{"formula": "ordered WSe1.5S0.5", "sg": "Cm, No. 8", "xc": "HSE06@PBE", "calculated minimum direct band gap [eV]": 1.876}
{"formula": "Ba3ZrHf2O9", "sg": "P-3m1", "xc": "PBEsol", "calculated minimum direct band gap [eV]": 3.552}
{"formula": "ordered GaSe0.5S0.5", "sg": "P-3m1, No. 164", "xc": "revPBE+D3(BJ)", "calculated minimum direct band gap [eV]": 1.238}
{"formula": "lithium bismuth niobium oxide Li2BiNbO6", "sg": "R3, No. 146", "case": "biaxial ε_∥ = -1%, (10-10) plane", "xc": "PBE", "calculated minimum direct band gap [eV]": 1.543}